1. VAl4O7 (Cmcm), neutral O self-interstitial (O_i), pure-element reservoirs, 24-atom supercell: DFT (PBEsol) formation energy -3.44 eV
2. CsInF3 (R-3), O substituting for F, 1 in 18: HSE06 hybrid DFT calculated gap between filled and empty levels 0.000 eV
3. BaCuAg2In (I4mm): r2SCAN meta-GGA volume 24.4 Å³ per atom
4. Al7GaN4P4 (P1): HSE06 hybrid DFT mean distance from Al to its nearest neighbour 1.935 Å
5. In2ZrF6 (P-3m1), Tl substituting for In (Tl_In), doped with 25% thallium: M05-2X calculated widest gap near the Fermi level 6.285 eV, calculated gap between filled and empty levels 6.285 eV
6. Pd8Cu (I4/mmm), (110) surface plane, 17.3 Å thick: PET-OMat-S (machine-learned potential) surface energy 1.45 J/m²
7. SnAl4O7 (Pmn21), Bi substituting for Sn (Bi_Sn), substituted fraction x = 1/4: PBE0 (remark: doubtful: differences from other cells or methods may come from unequal k-meshes, smearings or other settings) largest spin moment on one atom 0.183 μB
8. Zr2PtPdGa2 (P-6m2), (11-20) surface plane, 8.9 Å thick: r²SCAN+SOC (remark: doubtful: it includes the strain energy of another functional's geometry) surface energy 1.89 J/m²
9. Ba2AlTe4 (P21/m), neutral Ba vacancy (V_Ba) (9-fold site), simulation box of 28 atoms: DFT (PBEsol) (remark: doubtful) density of states within about 0.4 eV of the Fermi level 0.069 states/eV per atom
10. Pd7ZnSb2As2 (C2/m), In substituting for Zn (In_Zn), substituted fraction x = 1/4: r2SCAN meta-GGA substitution energy -0.63 eV
11. MgNi2In4 (R-3m), (10-11) surface plane, 7.4 Å thick: MACE-MPA-0 (machine-learned potential) surface energy 0.67 J/m²
12. LaAgF4 (P4/mmm), (101) surface plane, 13.2 Å thick: HISS calculated smallest direct gap 5.838 eV
13. RbHgTlCl6 (P312), (11-20) surface plane, 3.4 Å thick: HSE06 hybrid DFT electron affinity 4.01 eV
14. RbK2Br3 (P-3m1): EV93 mean electron effective mass 0.42 electron masses
15. K2CdSnS4 (I-42m): DFT (PBEsol) formation energy -0.88 eV per atom
16. α-SnS, Rh substituting for Sn (Rh_Sn), substituted fraction x = 1/16: BLYP net spin moment of the cell 1 μB, largest spin moment on one atom 0.471 μB
17. CaBiBS4 (C2/m), freestanding sheet, 1-layer-thick film: DFT-LDA (remark: doubtful: it includes the strain energy of another functional's geometry) formation energy -0.89 eV per atom
18. Sc2Co3Ge (P63/mmc): AM05 volume 13.5 Å³ per atom
19. BaPdAg2In4 (R-3m), (10-10) surface plane, 5.4 Å thick: BLYP density of states within about 0.2 eV of the Fermi level 0.467 states/eV per atom
20. Na2MnBr2Cl2 (Pmm2): DFT (PBEsol) (remark: doubtful) mean electron effective mass 2.21 electron masses
21. TaV5Cr2 (I4/mmm): MACE-MPA-0 (machine-learned potential) volume 13.5 Å³ per atom
22. Sc2SbAsO8 (P-1): r2SCAN meta-GGA formation energy -2.50 eV per atom
23. InGa5Te4S2 (Cm): AM05 calculated widest gap near the Fermi level 0.953 eV, calculated gap between filled and empty levels 0.953 eV
24. In2Ga4Te3Se3 (Cm), sheet, 1 layer: HSE06+D3(BJ) calculated smallest direct gap 2.149 eV
25. SrYPb6 (Fm-3m): r2SCAN meta-GGA (remark: doubtful) energy of mixing from YPb3 and SrPb3 in the Pm-3m structure 1.587 meV/atom
26. Ba8Pt5 (Amm2): r²SCAN+SOC density of states within about 0.4 eV of the Fermi level 0.604 states/eV per atom
27. Cu8Sb (I4/mmm), (100) surface plane, 7.8 Å thick: HSE06 hybrid DFT calculated band gap 0.00 eV
28. HfPtS3Se (Pm), sheet, 2 layers: r²SCAN+D3(BJ) hole mass (harmonic mean over directions) 0.874 m_e
29. BaAuZn2Ga (Fmm2): HISS density of states within about 0.4 eV of the Fermi level 0.398 states/eV per atom
30. CdSnSb2, film, in (110) orientation,, roughly 14 Å in thickness, outermost Sb sites occupied by As: DFT (PBEsol) ionization potential 4.63 eV
31. HfMn4In (F-43m), neutral In antisite on the Hf site (In_Hf), simulation box of 24 atoms: DFT (PBEsol) mean outward shift of the defect site's first shell of neighbours 0.008 Å, largest shift of a host atom 0.019 Å
32. La3ZnN (R-3c), (11-20) surface plane, 3.5 Å thick: HSE06 hybrid DFT (remark: doubtful: it includes the strain energy of another functional's geometry) surface energy 0.97 J/m²